{"compound": "NbZrHfS6", "space_group": "P3m1", "method": "LDA", "density of states within about 0.2 eV of the Fermi level [states/eV per atom]": 0.299}
{"compound": "Li2ZnO2", "space_group": "P-3m1", "method": "PBEsol", "volume [Å³/atom]": 9}
{"compound": "Hf5NbCN5", "space_group": "P3m1", "system": "at 4 GPa", "method": "PBE", "volume [Å³/atom]": 12}
{"compound": "ScMgKN2", "space_group": "P-4m2", "system": "+1.6% uniaxial strain along [001]", "method": "PBEsol", "remark": "without LO-TO splitting", "highest zone-center phonon [cm-1]": 503}
{"compound": "TlCr3F10", "space_group": "Fm-3m", "method": "r2SCAN", "magnetic moment [μB/atom]": 0.6}
{"compound": "BaFe2P2Cl2", "space_group": "C2/m", "method": "PBEsol", "volume [Å³/atom]": 20}
{"compound": "HgCdSTe", "space_group": "P3m1", "system": "-0.75% uniaxial strain along [11-20]", "method": "Stillinger-Weber (force field)", "lowest optical phonon at the zone centre (negative if imaginary) [cm⁻¹]": 59.90}
{"compound": "Mg4As2O9", "space_group": "P-3c1", "system": "-3.6% biaxial strain in the (0001) plane, other dimensions held", "method": "r2SCAN", "calculated band gap [eV]": 4.3}
{"compound": "Nb2VZrHfN5", "space_group": "Imm2", "method": "SevenNet-l3i5 (machine-learned potential)", "bulk modulus [GPa]": 261}
{"compound": "Ga2AlAs3", "space_group": "P3m1", "method": "MACE-MPA-0+D3(BJ) (machine-learned potential)", "volume [Å³/atom]": 23}
{"compound": "Re2AuLiO8", "space_group": "I-4", "method": "PBEsol", "remark": "doubtful", "hole mass (harmonic mean over directions) [m_e]": 2.016}
{"compound": "B6N5P", "space_group": "Cm", "system": "+2% biaxial strain in the (010) plane, other dimensions held", "method": "r2SCAN", "mean distance to the nearest neighbour [Å]": 1.619, "shortest distance from P to its first shell of neighbours [Å]": 1.806, "longest distance from P to its first shell of neighbours [Å]": 1.879}
{"compound": "CdPSe3", "space_group": "R-3", "system": "+2% biaxial strain in the (0001) plane", "method": "HSE06@PBE", "calculated smallest direct gap [eV]": 2.140}
{"compound": "ordered WS0.5Se1.5", "space_group": "P-6m2", "method": "LDA", "volume [Å³/atom]": 19}
{"compound": "Al2Ga3InN6", "space_group": "P3m1", "method": "HSE06@PBE", "calculated smallest direct gap [eV]": 1.975}
{"compound": "antiperovskite AlLa3N", "system": "at 1 GPa", "method": "PET-MAD-S 1.6 (machine-learned potential)", "remark": "without LO-TO splitting", "highest zone-center phonon [cm-1]": 267}